Simulation summary

Calculations on Mg2CoCu3O6 (Pm) (magnetic ordering: UUD) with DFT (LDA) yield a density of states within about 0.4 eV of the Fermi level of 0.505 states/eV per atom, a spin polarisation near the Fermi level of -1.38 % and a largest spin moment on one atom of 0.173 μB.

With r²SCAN+D3(BJ)-ATM, we obtain for Zr2MoGe2 (P4/mbm) a density of states within about 0.2 eV of the Fermi level of 0.304 states/eV per atom.

Calculations on Zr2NbSi2 (P4/mbm) (-3.6% uniaxial strain along [110]) with PBEsol+DMFT yield a calculated band gap of 0.00 eV.

Calculations on C2Cl4N3P (Cmcm) (-3% uniaxial strain along [001]) with PET-OMat-S+D3(BJ) (machine-learned potential) yield a volume of 19.0 Å³ per atom.

With r²SCAN+rVV10, we obtain for Sc2Ge3S3Te3 (R3m) a volume of 25.0 Å³ per atom.

Calculations on Sr2BiAsO2Te3 (Cm) (fixed Sr2BiSbO2Te3 cell) with HSE12s yield a calculated band gap of 1.12 eV.

With DFT-HSE06, we obtain for TaMoAuAl5 (Pmm2) a volume of 15.5 Å³ per atom.

With rVV10, we obtain for C16H4Cl4As4 (P-1) a calculated band gap of 0.00 eV.